Calculated properties

Formula, System, Theory, Remark, Highest harmonic vibrational frequency of H [cm^-1], H Bader charge [e]
H interstitial in amorphous In-Ga-Sn-O (In:Ga:Sn = 1:1:1), "charge -1, with H bonded to Sn at 1.75 Å, and 2.62 Å from the nearest O", r²SCAN, a learned potential made the glass; this method's wavenumbers just missed their lab check, 1759, -0.40
interstitial H in amorphous In2O3 (in cells of 150 atoms), "charge -1, with H bonded to In at 1.85 Å, In at 1.97 Å, and 2.46 Å from the nearest O", r²SCAN, a learned potential made the glass; this method's wavenumbers just missed their lab check, 1571, -0.46
H_O (one H on an O site) in amorphous In-Ga-Mg oxide with In:Ga:Mg = 1:1:1, "charge +1, with H bonded to Ga at 1.61 Å, In at 2.15 Å, and 2.68 Å from the nearest O", r²SCAN, a learned potential made the glass; this method's wavenumbers just missed their lab check, 1728, -0.46
H_i in a-In-Sb-O (In:Sb = 5:1), "charge -1, with H bonded to In at 1.89 Å, In at 2.16 Å, In at 2.21 Å, and 2.38 Å from the nearest O", r²SCAN, a learned potential made the glass; this method's wavenumbers just missed their lab check, 1297, -0.48
H_i in a-In-Nb-O (In:Nb = 5:1), "charge -1, with H bonded to In at 1.74 Å, In at 2.03 Å, and 2.53 Å from the nearest O", r²SCAN, a learned potential made the glass; this method's wavenumbers just missed their lab check, 1751, -0.40